Computed values

1. CaZnCdSO6 in No. 146: HSE reflectivity R(λ = 589 nm) 9.137 %, n(589 nm) 1.867, extinction coefficient k at 589 nm 0.000, n(193 nm) 2.244, extinction coefficient k at 193 nm 0.261
2. Ge3TeSSe4 in No. 156, keeping the Pt3TeSSe4 lattice: MN15-L reflectivity R(λ = 589 nm) 58.57 %, n(589 nm) 3.089, extinction coefficient k at 589 nm 3.620, n(193 nm) 1.280, extinction coefficient k at 193 nm 2.382
3. TaW2B4 in No. 71, sheared by +3.38% between the [100] and [010] axes: GGA-PBEsol (remark: doubtful: the differences between the cells may be largely numerical noise or rounding) reflectivity R(λ = 589 nm) 68.16 %, n(589 nm) 2.727, n(193 nm) 2.189
4. AgCu2O4 in No. 74, biaxially strained by -0.5% in the (010) plane: GGA-PBEsol reflectivity R(λ = 589 nm) 39.90 %, n(589 nm) 2.605, extinction coefficient k at 589 nm 2.083, n(193 nm) 1.531, extinction coefficient k at 193 nm 1.339
5. ordered Cd0.5Zn0.5SiO3 in No. 156: mBJ reflectivity R(λ = 589 nm) 8.840 %, n(589 nm) 1.846, extinction coefficient k at 589 nm 0.022, n(193 nm) 1.940, extinction coefficient k at 193 nm 0.362
6. K2BaPtO4 in No. 119, biaxially strained by +2% in the (001) plane: GGA-PBEsol (remark: doubtful: two programs disagree under PBEsol) reflectivity R(λ = 589 nm) 11.26 %, n(589 nm) 1.357, extinction coefficient k at 589 nm 0.749
7. Pt5Cu in No. 65: r²SCAN reflectivity R(λ = 589 nm) 74.91 %, n(589 nm) 2.143, extinction coefficient k at 589 nm 4.928, n(193 nm) 1.417, extinction coefficient k at 193 nm 1.311
8. Y6RuO12 in No. 148: r²SCAN reflectivity R(λ = 589 nm) 21.28 %, n(589 nm) 2.487, extinction coefficient k at 589 nm 0.692, n(193 nm) 2.263, extinction coefficient k at 193 nm 0.527
9. CrRuFeGa in F-43m, on the lattice of CrRuFeAl: GGA-PBEsol reflectivity R(λ = 589 nm) 66.10 %, n(589 nm) 4.813, n(193 nm) 1.044, extinction coefficient k at 193 nm 1.982
10. Mn3AuN in P-4m2, -1.5% biaxial strain in the (110) plane: GGA-PBEsol reflectivity R(λ = 589 nm) 55.50 %, n(589 nm) 3.457, extinction coefficient k at 589 nm 3.348, n(193 nm) 1.548, extinction coefficient k at 193 nm 2.298
11. magnesium orthosilicate (Mg2SiO4) in No. 164, -2.25% uniaxial deformation along [1-100]: HSE06+BSE reflectivity R(λ = 589 nm) 7.152 %, n(589 nm) 1.730 [expt.: unstrained Mg2SiO4 (forsterite, Pnma): refractive index 1.63 (at 589 nm, single value)]
12. ordered GaP0.75As0.25 in No. 121, keeping the Ga4P3Sb lattice: HSE (remark: doubtful: the k-mesh, or the interpolation on it, may be too coarse) reflectivity R(λ = 589 nm) 30.20 %, n(589 nm) 3.438, extinction coefficient k at 589 nm 0.073
13. Co2NiAl3 in No. 123: GGA-PBEsol reflectivity R(λ = 589 nm) 46.58 %, n(589 nm) 2.274, extinction coefficient k at 589 nm 2.512, n(193 nm) 2.124, extinction coefficient k at 193 nm 2.451
14. TaCo3 in No. 166: WC reflectivity R(λ = 589 nm) 62.81 %, n(589 nm) 5.356, extinction coefficient k at 589 nm 4.149, n(193 nm) 1.258, extinction coefficient k at 193 nm 2.643
15. Hf2NbB4 in No. 71: GGA-PBEsol reflectivity R(λ = 589 nm) 52.84 %, n(589 nm) 3.387, n(193 nm) 2.109, extinction coefficient k at 193 nm 2.052
16. Co4N in Pm-3m: vdW-DF2 reflectivity R(λ = 589 nm) 56.53 %, n(589 nm) 2.507, extinction coefficient k at 589 nm 3.282, n(193 nm) 1.062, extinction coefficient k at 193 nm 1.726